First-principles data

LaIr4Hg (F-43m), no spin by r²SCAN -> volumetric mass density 16.84 g cm⁻³, cohesive energy Ec 5.69 eV atom⁻¹, density of states at the Fermi energy 1.331 per eV per atom
SbO(PO₄) (C2/c) by r²SCAN+rVV10 -> volumetric mass density 4.49 g cm⁻³, E_hull (compound itself excluded from the hull) -104 meV per atom, cohesive energy Ec 4.90 eV atom⁻¹